Calculated properties

HoScMg (space group Pnma, No. 62) | DFT (PBEsol) | ρ_calc: 5.13 g cm⁻³ | DOS at the Fermi level: 1.24 per eV per atom